First-principles data

When AgCuZrSe3 (P21/m) is calculated with HSE06, the calculated direct band gap is 1.07 eV and the calculated band gap with SOC is 0.88 eV.
When tetragonal Hf₂AuSb₃ (P4̄m2) is calculated with r²SCAN, the color coordinate L* is 73, the redness (a*) is 8, the CIELAB b* (+ yellow, − blue) is 4 and the chroma in the CIE L*a*b* colour space is 9.
We ran r2SCAN+rVV10 on triclinic C₂₇H₂₀Br₂O₃ (P1) and found that its C 2p orbital occupancy per atom is 2.8, its centre of gravity of the occupied C 2p states with respect to the top of the valence band is -4.68 eV, its H 1s orbital occupancy per atom is 0.7, its centre of gravity of the occupied H 1s states with respect to the top of the valence band is -5.33 eV, its O 2p orbital occupancy per atom is 4.6 and its centre of gravity of the occupied O 2p states with respect to the top of the valence band is -3.44 eV.
When monoclinic NiCrTe₄ (P2/m) is calculated with r2SCAN+rVV10, the average volume per atom is 24.6 Å³/atom.
When hexagonal ScMgAu₂Si₂ (P6̄m2) is calculated with r²SCAN, the color coordinate L* is 75, the redness (a*) is -2, the CIELAB b* (+ yellow, − blue) is 0.00 and the chroma in the CIE L*a*b* colour space is 2.
When C8H12NO5PS2 (P21/m) is calculated with HSE06, the calculated direct band gap is 5.30 eV and the calculated band gap with SOC is 5.27 eV.
When tetragonal Rb₄TlBr₅ (I4/m) is calculated with r2SCAN+rVV10, the energy above the convex hull is 10 meV atom⁻¹, the cohesion energy is 3.08 eV atom⁻¹, the mass density is 4.01 g/cm³ and the formation energy with SOC is -1.749 eV atom⁻¹.
We ran r2SCAN+rVV10 on rhombohedral NaGdTeS (R3m) and found that its energy above the convex hull is 36 meV atom⁻¹, its cohesion energy is 4.54 eV atom⁻¹, its mass density is 5.24 g/cm³ and its formation energy with SOC is -1.789 eV atom⁻¹.